DFT results

Compound; System; Theory; Remark; Total-energy change on adsorption per HF added to the pristine slab (negative if stabilizing) [eV]
free-standing (001) slab of tetragonal (P42/nmc) Hf₀.₅Zr₀.₅O₂ with 6 cation layers; indices in the a, b, c = 3.6, 3.6, 5.2 Å setting, Hf/Zr alternating plane by plane, after adsorption of 2 HF per side per 26 Å² cell; r2SCAN on r2SCAN+rVV10 geometries; "not checked against measurements; the bare film is only metastable; it may have no barrier to the lower form; only metastable"; -1.659